KMg4As3 (R-3m) by MACE-MPA-0 (machine-learned potential) -> formation enthalpy -0.6 eV per atom